Simulation summary

Q: What does r2SCAN+DMFT at 600 K, paramagnetic give for WBO3 in R-3c (double counting: following, kelvin: 600)?
A: The paramagnet's gap by DMFT is 2.3 eV, the paramagnet's largest lasting local moment along one axis by DMFT is 2.83 μB and the largest instantaneous local moment along one axis by DMFT is 2.97 μB.